First-principles data

| crystal | symmetry | case | functional | remark | result |
|---|---|---|---|---|---|
| adsorbate-free Mo(110) | - | C atom (bonded to 3 H and C) of intact adsorbed EtSH, coverage 0.89 per nm² | r²SCAN ΔSCF on r²SCAN+rVV10 geometries | not checked against measurements; at best metastable, as a reacted form is lower; the hole is probably overscreened in this small cell; a charge-transfer final state, so the main line may lie higher | core-level C 1s binding-energy shift (relative to C bonded to 3 H and C in gaseous EtSH, after adding the adsorbate-free surface's work function) -0.90 eV; final-state (screening) part of the C 1s shift (relative to C bonded to 3 H and C in gaseous EtSH, after adding the adsorbate-free surface's work function) -1.99 eV |
| Si(100)-(2×1):Cl with Cl–Si–Si–Cl dimers | - | C atom (in C3H6O; bonded to 3 H and C; one of 2 alike) of reacted acetone (inserted into a surface Si-Si bond), coverage 0.85 per nm² | PBEsol ΔSCF on r²SCAN+rVV10 geometries | not checked against measurements; other products may be lower | core-level C 1s binding-energy shift (relative to C bonded to 3 H and C in gaseous acetone) -1.43 eV |
| SiO2 on the polar planes of SiC (4H polytype, model 4) | - | C atom (bonded to 3 Si at 1.80 Å; 0.0 Å from the defect's centre; 0.8 Å into the 4H-SiC from the interface at the C face (000-1) of 4H-SiC) at a C dangling bond (backed by three Si) (charge -1; 0.8 Å into the 4H-SiC from the interface at the C face (000-1) of 4H-SiC) in a stack | HSE06 ΔSCF | atoms' shifts narrowly missed their lab check; one small model of the interface | C 1s binding energy shift with respect to the average in the interior of defect-free 4H-SiC -1.88 eV |
| Ru(0001), with a quarter layer of O in hcp hollows (2×2) | - | C atom (bonded to H, 2 C and Hf; one of 10 alike) of intact adsorbed HfCp2Me2, coverage 0.99 per nm² | RPBE ΔSCF on r²SCAN+rVV10 geometries | not checked against measurements; at best metastable, as a reacted form is lower; the hole is probably overscreened in this small cell | core-level C 1s binding-energy shift (relative to C bonded to H, 2 C and Hf in gaseous HfCp2Me2, after adding the adsorbate-free surface's work function) 0.22 eV |
| surface-hydroxylated m-HfO2(-111) (2.3 OH_t and 2.3 OH_br per nm²) | - | C atom (in C8H13HfO; bonded to 3 C and Hf) of the adsorbed product of the step O-H* + Hf(MeCp)2Me(OMe) → O-Hf(MeCp)Me(OMe)* + MeCpH, coverage 0.76 per nm² | r²SCAN ΔSCF on r²SCAN+rVV10 geometries | not checked against measurements; the product may have lower forms | core-level C 1s binding-energy shift (relative to C bonded to 3 C and Hf in gaseous Hf(MeCp)2Me(OMe)) -0.18 eV; initial-state part of the C 1s shift (relative to C bonded to 3 C and Hf in gaseous Hf(MeCp)2Me(OMe)) 0.59 eV; final-state (screening) part of the C 1s shift (relative to C bonded to 3 C and Hf in gaseous Hf(MeCp)2Me(OMe)) -0.77 eV |
| dried amorphous SiO2 surface with strained, exposed Si and a free OH density of 1.4 nm⁻² | - | C atom (in C6H10; bonded to 2 C, and to Si of the surface) of reacted 3-hexyne (inserted into a surface Si-O bond), coverage 0.69 per nm² | r²SCAN ΔSCF on r²SCAN+rVV10 geometries | not checked against measurements; one small patch, and a learned potential made the glass; the surface is metastable, as it has a lower form; other products may be lower | core-level C 1s binding-energy shift (relative to C bonded to 2 C in gaseous hexyne) -0.53 eV; initial-state part of the C 1s shift (relative to C bonded to 2 C in gaseous hexyne) 0.69 eV; final-state (screening) part of the C 1s shift (relative to C bonded to 2 C in gaseous hexyne) -1.22 eV |
| O-terminated TiN(111) (1 ML of O on the sites of the next N layer, with H on one third of the O atoms) | - | C atom (bonded to 3 H and Al; one of 3 alike) of intact adsorbed AlMe3, coverage 1.08 per nm² | PBEsol ΔSCF on r²SCAN+rVV10 geometries | not checked against measurements; an idealized termination; the hole is probably overscreened in this small cell | shift in C 1s binding energy from that of C bonded to 3 H and Al in gaseous trimethylaluminum (TMA), after adding the surface's pre-adsorption work function -2.34 eV |
| clean InP(110) | - | C atom (bonded to 2 H, C and S) of intact adsorbed EtSH, coverage 0.68 per nm² | PBEsol ΔSCF on r²SCAN+rVV10 geometries | not checked against measurements | core-level C 1s binding-energy shift (relative to C bonded to 2 H, C and S in gaseous EtSH) -0.88 eV |
| bare (0001) surface of α-Al2O3 | - | C atom (in C9H24HfN3; bonded to 3 H and C; 3.2 Å above the adsorbate-free surface's top heavy atom; one of 2 alike) of the adsorbed product of the step Hf(NEtMe)4 → Hf(NEtMe)3* + NEtMe*, coverage 0.73 per nm² | r²SCAN ΔSCF on r²SCAN+rVV10 geometries | not checked against measurements; the product may have lower forms | C 1s binding energy shift relative to C bonded to 3 H and one C in gas-phase Hf(NEtMe)4 -0.38 eV; initial-state part of the C 1s shift (relative to C bonded to 3 H and C in gaseous Hf(NEtMe)4) 0.44 eV; final-state (screening) part of the C 1s shift (relative to C bonded to 3 H and C in gaseous Hf(NEtMe)4) -0.82 eV |
| bare monoclinic ZrO2(-111) | - | C atom (in C4F4; bonded to 2 F and C, and to O of the surface) of reacted hexafluorobutadiene (split into C4F4 (on O and Zr) and 2 × F (on Zr)), coverage 0.75 per nm² | r²SCAN ΔSCF on r²SCAN+rVV10 geometries | not checked against measurements; other products may be lower | C 1s binding energy shift relative to C bonded to 2 F and C in gas-phase C4F6 -0.02 eV; ΔBE_initial-state(C 1s) vs. C bonded to 2 F and C in C4F6(g) 1.05 eV; final-state contribution to the C 1s core-level shift relative to C bonded to 2 F and C in gas-phase C4F6 -1.07 eV |
| Ir(111) with a quarter monolayer of O adsorbed at fcc hollows in a (2×2) pattern | - | C atom (in C3H9Si; bonded to 3 H and Si; one of 3 alike) of reacted SiMe3Cl (split into C3H9Si (on O) and Cl (on Ir)), coverage 0.98 per nm² | r²SCAN ΔSCF on r²SCAN+rVV10 geometries | not checked against measurements; other products may be lower | chemical shift of the carbon 1s binding energy relative to C with 3 H and one Si as neighbours in chlorotrimethylsilane vapour, with the surface's pre-adsorption work function added -1.12 eV; initial-state part of the C 1s shift (relative to C bonded to 3 H and Si in gaseous SiMe3Cl, after adding the adsorbate-free surface's work function) 0.49 eV; final-state (screening) part of the C 1s shift (relative to C bonded to 3 H and Si in gaseous SiMe3Cl, after adding the adsorbate-free surface's work function) -1.61 eV |
| adsorbate-free Cu(111) | - | C atom (bonded to 2 H, O and C; one of 2 alike) of intact adsorbed ethylene glycol, coverage 1.14 per nm² | RPBE ΔSCF on r²SCAN+rVV10 geometries | not checked against measurements | core-level C 1s binding-energy shift (relative to C bonded to 2 H, O and C in gaseous glycol, after adding the adsorbate-free surface's work function) -1.69 eV |
| clean RuAl(110) | - | C atom (bonded to H, 2 C and Ru; one of 4 alike) of intact adsorbed tricarbonyl(1,3-cyclohexadiene)ruthenium, coverage 1.00 per nm² | PBEsol ΔSCF on r²SCAN+rVV10 geometries | not checked against measurements | core-level C 1s binding-energy shift (relative to C bonded to H, 2 C and Ru in gaseous Ru(chd)(CO)3, 1.43, 1.51 and 2.22 Å from its heavy neighbours, after adding the adsorbate-free surface's work function) -1.52 eV |
| bare Rh(111) | - | C atom (bonded to 3 H and Si; C-Si 1.89 Å) of intact adsorbed SiMe4, coverage 1.01 per nm² | PBEsol ΔSCF on r²SCAN+rVV10 geometries | not checked against measurements | core-level C 1s binding-energy shift (relative to C bonded to 3 H and Si in gaseous SiMe4, after adding the adsorbate-free surface's work function) -1.28 eV |
| clean AlN(10-10) | - | C atom (in C4H12NSi; bonded to 3 H and Si; one of 2 alike) of reacted SiMe3(NMe2) (split into C4H12NSi (on Al and N) and CH3 (on Al)), coverage 1.08 per nm² | PBEsol ΔSCF on r²SCAN+rVV10 geometries | not checked against measurements; other products may be lower | C 1s BE shift referenced to C attached to 3 H and one Si in TMSDMA vapor -0.47 eV |
| 4H-SiC | P63mc | C on Si's site next to N on C's site, 4H polytype, charge +1, on the Si site with 4 C at 1.88 to 1.89 Å and the C site with 4 Si at 1.88 to 1.90 Å, atom: C with 3 C at 1.53 Å, part of the defect | HSE06 ΔSCF on r²SCAN geometries | such values missed their lab check | C 1s core-level binding energy shift relative to the average over C sites in the perfect crystal 4.13 eV |
| clean C54 TiSi2(001) surface | - | C atom (bonded to H, 2 C and Ru; one of 4 alike) of intact adsorbed RuCp2, coverage 0.64 per nm² | PBEsol ΔSCF on r²SCAN+rVV10 geometries | not checked against measurements; the thin slab distorts; the surface is metastable, as it has a lower form; partly dissociated, with a bond stretched by over 18% | C 1s CLS (reference: C bonded to H, 2 C and Ru in RuCp2 gas, adsorbate-free surface WF added) -1.46 eV |
| bare W(110) | - | C atom (in C2H4O; bonded to O and C, and to 3 W of the surface) of reacted acetic acid (split into C2H4O (on W) and O (on W)), coverage 0.88 per nm² | RPBE ΔSCF on r²SCAN+rVV10 geometries | not checked against measurements; other products may be lower | C 1s core-level shift relative to C bonded to 2 O and one C in gas-phase AcOH after adding the work function of the adsorbate-free surface -5.48 eV |
| amorphous InGaZnO4 with 6.9 OH per nm² | - | C atom (bonded to 3 H and C) of intact adsorbed EtSH, coverage 0.86 per nm² | PBEsol ΔSCF on r²SCAN+rVV10 geometries | not checked against measurements; one small patch, and a learned potential made the glass; the surface is metastable, as it has a lower form | C 1s ΔBE vs. C bonded to 3 H and C in EtSH gas -0.57 eV |
| β-Si3N4(0001) surface with 6.0 NH2 and 6.0 NH groups per nm² | - | C atom (in C8H8O2Ru; bonded to H, 2 C and Ru; C-C 1.43 to 1.51 Å, C-Ru 2.23 Å; one of 2 alike) of the adsorbed product of the step Ru(chd)(CO)3 → Ru(chd)(CO)2* + CO (chd = 1,3-cyclohexadiene), coverage 0.67 per nm² | r²SCAN ΔSCF on r²SCAN+rVV10 geometries | not checked against measurements; the product may have lower forms | core-level C 1s binding-energy shift (relative to C bonded to H, 2 C and Ru in gaseous Ru(chd)(CO)3, 1.43, 1.51 and 2.22 Å from its heavy neighbours) -2.16 eV; initial-state part of the C 1s shift (relative to C bonded to H, 2 C and Ru in gaseous Ru(chd)(CO)3, 1.43, 1.51 and 2.22 Å from its heavy neighbours) -1.33 eV; final-state (screening) part of the C 1s shift (relative to C bonded to H, 2 C and Ru in gaseous Ru(chd)(CO)3, 1.43, 1.51 and 2.22 Å from its heavy neighbours) -0.83 eV |
| adsorbate-free Al(111) | - | C atom (in C2H5Zn; bonded to 3 H and C) of reacted ZnEt2 (split into C2H5Zn (on Al) and C2H5 (on Al)), coverage 0.91 per nm² | RPBE ΔSCF on r²SCAN+rVV10 geometries | not checked against measurements; other products may be lower; a charge-transfer final state, so the main line may lie higher | C 1s binding energy shift relative to C bonded to 3 H and C in gas-phase diethylzinc, after adding the work function of the adsorbate-free surface -1.75 eV |
| hydroxylated (0001) surface of wurtzite ZnO with 5.6 bridging OH groups per nm² | - | C atom (in C2H6Al; bonded to 3 H and Al; C-Al 1.96 Å) of reacted AlMe2Cl (split into C2H6Al (on O) and Cl (on Zn)), coverage 0.92 per nm² | PBEsol ΔSCF on r²SCAN+rVV10 geometries | not checked against measurements; the slab has an unscreened polarization field; other products may be lower | C 1s CLS (reference: C bonded to 3 H and Al in AlMe2Cl gas) -3.56 eV |